DFT results

1. MnCdV2O7 [C2]: hybrid DFT (HSE06) (remark: doubtful: it includes the strain energy of another functional's geometry) formation energy referenced to the C2/m phases of Mn2V2O7 and Cd2V2O7 -2.578 meV/atom